First-principles data

Q: What does r²SCAN with HSE06 band edges give for the point defect Al_Ti in pseudobrookite-type MgTi2O5?
A: The no. of unpaired electrons for defect charge +2 is 1, the no. of unpaired electrons for defect charge +1 is 0.00 and the no. of unpaired electrons for defect charge -1 is 0.00.

Q: What does r²SCAN with HSE06 band edges give for the point defect Va_B in tetragonal Al2 B2 F2 O6 Sn1 (I4_1/amd)?
A: The no. of unpaired electrons for defect charge +1 is 0.00, the no. of unpaired electrons for defect charge -1 is 0.00, the no. of unpaired electrons for defect charge -2 is 1 and the no. of unpaired electrons for defect charge -3 is 0.00.